Calculated properties

Fe2PtNi in P3m1, no. 156, in the Ru2PtNi lattice / PBE / average DOS within approximately ±0.2 eV of the Fermi level: 1.151 states/eV per atom / mean Fermi velocity ⟨vF⟩: 2.631 10⁵ m/s / DOS spin polarization near EF: -67.46 % / largest atomic spin magnetic moment: 2.871 Bohr magnetons / intraband plasma frequency ωp (isotropic average): 5.608 eV / ωp (basal plane): 6.170 eV